First-principles data

At the HSE level, an O vacancy near the interface of orthorhombic HfO2(100) on amorphous SiO2 (4.5 Å into the orthorhombic HfO2 from interface 2, at a site bonded to 3 Hf) (remark: one site in one model; shallow levels aren't counted) shows a stable charge with the Fermi level at the VBM of orthorhombic HfO2 of 2 e and a stable charge with the Fermi level at the CBM of orthorhombic HfO2 of -2 e.